Relaxed structures from a DFT study of an extra O atom in amorphous Ta75Si25

They can include metastable forms, forms that only their symmetry keeps from distorting, and reference structures, such as a clean host or a free molecule. Many lattices were held, and may come from another functional. Learned potentials proposed many of the starting structures, and made any amorphous part.

A cell of the glass with one added O atom (1 O, 25 Si and 75 Ta atoms), relaxed in r2SCAN:
101
Lattice="12.0895 0.1548 -0.0631 0.1546 11.7384 -0.2216 -0.0629 -0.2178 12.0149" pbc="T T T"
Si 10.432 9.783 0.086
Ta 8.246 11.311 0.11
Ta 2.927 8.24 0.347
Ta 10.645 0.793 0.458
Ta 0.853 2.104 0.486
Ta 0.927 10.398 0.559
Ta 10.625 7.19 0.654
Ta 0.875 5.232 0.979
Ta 5.262 0.809 1.073
O 4.378 6.815 1.158
Ta 7.984 8.109 1.201
Ta 8.258 2.662 1.31
Si 4.069 10.321 1.254
Ta 3.451 3.553 1.379
Ta 6.155 5.51 1.58
Si 6.549 10.37 1.813
Si 0.882 7.951 1.944
Ta 2.619 0.792 2.02
Si 5.873 3.047 2.172
Si 11.49 3.609 2.308
Ta 9.265 5.205 2.273
Ta 5.24 8.248 2.44
Si 9.377 0.168 2.675
Ta 2.915 6.36 2.662
Ta 11.023 9.739 2.708
Ta 11.934 0.962 3.023
Ta 2.002 10.129 3.045
Si 9.622 7.595 3.179
Ta 1.8 3.484 3.33
Ta 7.057 0.878 3.353
Ta 11.914 6.302 3.386
Ta 4.748 10.954 3.708
Ta 9.643 2.551 3.895
Ta 7.264 6.832 3.855
Ta 7.978 9.719 3.871
Ta 4.435 1.892 3.981
Ta 7.349 3.924 4.11
Ta 4.528 4.46 4.097
Si 3.582 8.662 4.447
Si 4.785 6.764 4.75
Ta 1.931 0.838 4.781
Ta 1.104 8.237 4.839
Si 0.164 10.719 4.888
Ta 11.822 3.98 5.002
Ta 9.751 11.686 5.078
Ta 9.42 5.626 5.299
Ta 10.507 8.804 5.35
Ta 2.054 5.715 5.471
Si 7.832 1.824 5.578
Ta 5.918 8.886 5.695
Ta 6.419 11.589 5.781
Si 11.709 6.572 5.969
Ta 2.626 3.113 6.134
Ta 2.587 10.287 6.135
Si 3.884 0.729 6.296
Si 8.194 7.705 6.266
Ta 11.909 1.594 6.378
Ta 5.697 2.915 6.382
Ta 6.597 5.704 6.383
Si 4.177 4.996 6.775
Ta 9.461 3.067 6.972
Ta 3.788 7.705 7.066
Ta 8.557 10.042 7.239
Ta 12.062 10.453 7.502
Ta 11.579 4.751 7.726
Si 10.101 0.534 7.81
Ta 1.03 7.63 7.866
Ta 10.308 7.846 7.976
Ta 7.672 0.835 8.115
Si 5.186 1.171 8.125
Si 1.268 2.808 8.226
Ta 5.103 10.297 8.253
Ta 8.492 5.828 8.444
Ta 2.311 5.313 8.518
Ta 6.707 8.034 8.539
Si 2.418 9.723 8.64
Ta 2.433 0.638 8.867
Ta 6.975 3.354 8.94
Ta 3.896 3.16 9.013
Ta 5.295 5.509 9.01
Ta 11.429 1.921 9.517
Si 9.596 3.793 9.49
Si 7.523 10.493 9.621
Ta 3.715 7.836 9.806
Ta 10.146 10.836 9.766
Ta 11.088 5.974 10.129
Ta 0.188 8.702 10.299
Si 0.653 11.416 10.262
Ta 5.568 0.648 10.448
Ta 8.882 8.219 10.45
Ta 1.428 3.726 10.609
Ta 8.321 1.676 10.725
Si 1.459 6.496 10.684
Ta 3.149 10.789 10.927
Ta 6.333 6.815 11.129
Si 3.316 1.727 11.306
Ta 5.795 9.505 11.279
Ta 3.682 5.375 11.446
Ta 5.719 3.317 11.546
Ta 8.353 5.111 11.459
Ta 10.578 3.558 11.879

A cell of the glass with one added O atom (1 O, 25 Si and 75 Ta atoms), relaxed in r2SCAN:
101
Lattice="11.9654 -0.1192 0.183 -0.1213 11.8921 0.0737 0.1848 0.0746 11.9738" pbc="T T T"
Si 1.192 1.325 0.23
Ta 2.08 10.668 0.216
Ta 10.121 4.428 0.282
Ta 5.056 11.16 0.61
Ta 5.554 6.286 0.679
Si 9.152 9.556 0.707
Ta 6.39 1.764 0.907
Si 9.063 1.786 0.933
Ta 8.648 6.834 0.874
Ta 6.662 9.027 0.923
Ta 1.604 3.782 1.034
Ta 10.827 11.693 1.062
Ta 7.517 4.125 1.323
Ta 3.852 8.732 1.482
Ta 4.508 3.964 1.721
Ta 11.48 6.491 1.715
Ta 3.633 1.305 1.963
Ta 11.284 2.503 2.178
Ta 1.167 8.851 2.248
Ta 2.682 6.203 2.259
Ta 8.019 11.286 2.383
Ta 1.024 0.541 2.812
Si 2.976 10.729 2.785
O 7.306 9.336 2.883
Ta 10.595 9.315 2.888
Si 5.968 0.618 3.072
Si 4.979 7.226 3.134
Si 9.11 7.142 3.368
Ta 8.292 2.071 3.494
Ta 5.54 9.974 3.548
Ta 9.667 4.693 3.565
Ta 0.44 4.875 3.637
Ta 6.802 5.514 3.591
Ta 2.39 3.024 3.758
Ta 5.488 2.932 4.128
Ta 10.191 11.806 4.237
Ta 3.769 5.31 4.645
Ta 1.065 10.395 4.644
Ta 3.876 0.397 4.667
Si 1.577 6.918 4.672
Ta 3.267 8.746 4.652
Ta 8.351 9.254 4.68
Ta 11.587 2.44 4.989
Ta 11.02 7.048 5.123
Ta 7.102 0.064 5.311
Si 1.511 0.986 5.446
Si 7.856 3.898 5.395
Si 10.784 9.565 5.467
Ta 5.64 7.535 5.635
Ta 8.251 6.474 5.872
Si 4.828 10.28 5.988
Ta 9.316 1.777 6.193
Ta 3.361 2.646 6.489
Ta 10.386 4.445 6.48
Ta 1.299 4.862 6.546
Si 6.23 2.312 6.594
Ta 5.66 4.847 6.572
Si 3.231 6.839 6.724
Si 9.118 11.082 6.654
Ta 0.98 8.587 6.835
Ta 7.065 9.671 7.092
Ta 2.497 11.181 7.211
Ta 11.63 11.267 7.192
Ta 9.764 8.617 7.522
Ta 5.15 0.157 7.686
Ta 0.428 2.068 7.68
Si 11.598 6.461 7.78
Ta 4.174 8.881 8.044
Ta 7.891 4.073 8.056
Si 3.458 4.666 8.124
Ta 7.63 0.884 8.303
Ta 6.989 7.369 8.297
Si 9.299 6.242 8.396
Si 9.875 2.362 8.614
Si 2.929 1.367 8.722
Ta 5.175 2.88 8.984
Ta 1.939 6.524 9.077
Si 11.345 9.593 9.252
Ta 9.885 11.699 9.267
Ta 10.989 4.481 9.4
Ta 5.284 5.907 9.484
Ta 1.821 9.319 9.549
Ta 1.757 3.404 9.643
Ta 6.47 10.187 9.838
Ta 0.908 0.071 9.9
Ta 3.796 11.223 10.019
Ta 8.949 8.836 10.228
Si 6.151 0.838 10.42
Ta 11.141 7.075 10.439
Ta 8.297 2.715 10.638
Ta 8.21 5.542 10.623
Ta 4.294 8.484 10.742
Si 6.783 7.686 10.789
Ta 11.175 2.063 11.026
Si 0.704 5.307 11.137
Ta 3.469 5.008 11.168
Ta 3.864 1.987 11.297
Si 5.985 4.04 11.315
Ta 8.279 11.755 11.493
Ta 11.701 9.357 11.848
Ta 1.913 7.544 11.856
